DFT results

RPBE run on CoTe2 (Pnnm) finished: density of states within about 0.4 eV of the Fermi energy = 0.745 states/eV per atom
r²SCAN run on MgHg2N2 (P-3m1), neutral mercury-site vacancy, 35-atom cell finished: density of states within about 0.4 eV of the Fermi energy = 0.435 states/eV per atom